{"compound": "Ba₃IrO₆", "space_group": "C2/m", "system": "(11-1) face, terminated by O over BaIrO₂, from the bulk band edges", "method": "r2SCAN meta-GGA", "conduction band minimum below the vacuum level [eV]": 2.99}
{"compound": "CsCuS4", "space_group": "P212121", "system": "O on S's site, site 4a at 0.18 0.9 0.1, in the growth that favours it most", "method": "r²SCAN+rVV10 with HSE06 band edges", "remark": "further charges may be stable", "ΔHf (EF = E_VBM + Eg/2) [eV]": 1.46}
{"compound": "Sr₆SnO₈", "space_group": "Fm-3m", "system": "aluminum on the tin site, at the chemical potential limit most favorable to the defect", "method": "r²SCAN with HSE06 band edges", "remark": "further charges may be stable", "ΔHf (EF = E_VBM + Eg/2) [eV]": 1.92}
{"compound": "Sr2CuFeO3S", "space_group": "P4/nmm", "system": "neutral Sr vacancy, site 2c at 0.25 0.25 0.41, Sr-rich", "method": "r2SCAN meta-GGA", "ΔEf without atomic relaxation [eV]": 6.53, "change in net magnetisation [Bohr magnetons]": 0.0}
{"compound": "Mg4TiN4", "space_group": "P-1", "system": "(10-1) surface, ending in Mg over N, Mg, N, Mg and MgN", "method": "r2SCAN meta-GGA", "height of occupied surface states above the valence-band maximum (VBM) [eV]": 0.12, "bulk CBM minus lowest unoccupied surface-state energy [eV]": 0.22, "isotropic surface stress f (tensile positive) [N/m]": 0.3}
{"compound": "sodium uranate(V)", "space_group": "Pnma", "system": "(100) face, terminated by 2 O over NaO, from the bulk band edges", "method": "r²SCAN+U", "ionization energy [eV]": 5.04}
{"compound": "ZrS3", "space_group": "P21/m", "system": "(101) surface, ending in S over S and ZrS, from the bulk band edges", "method": "r²SCAN+rVV10", "ionization energy [eV]": 6.08}
{"compound": "SrGa3.6Al0.4O7", "space_group": "C2/c", "system": "random alloy", "method": "HSE06 hybrid DFT", "calculated electronic band gap Eg with SOC included [eV]": 4.47, "calculated bowing parameter b of the energy gap [eV]": 0.12}
{"compound": "barium ditelluride", "space_group": "I4/mcm", "system": "(112) face, terminated by a half-occupied layer of Ba₂Te₂ over Te", "method": "r²SCAN+rVV10", "outward shift δz of outer Te atoms with respect to mid-slab [Å]": 0.02, "outward shift δz of outer Ba atoms with respect to mid-slab [Å]": -0.33}
{"compound": "Rb₂SnAs₂", "space_group": "Ibam", "system": "(130) face, terminated by Rb over a half-occupied layer of As and As", "method": "r²SCAN+rVV10", "surface energy per unit area [J m⁻²]": 0.30}
{"compound": "β-gallium oxide", "system": "carbon-zirconium pair (C(O)–Zr(Ga))", "method": "HSE06 hybrid DFT", "remark": "C_O–Zr_Ga(+4) has rearranged away from the named sites; C_O–Zr_Ga(+4) may not be converged", "(4+/+) level relative to the valence band maximum [eV]": 2.05, "(4+/+) level's depth below the conduction band minimum [eV]": 2.13}
{"compound": "potassium hexabromoselenate", "space_group": "P4/mnc", "system": "(100) face, terminated by a half-occupied layer of Br over a half-occupied layer of Br and K₂SeBr₂", "method": "r²SCAN+rVV10", "outward shift δz of outer Br atoms with respect to mid-slab [Å]": -0.10}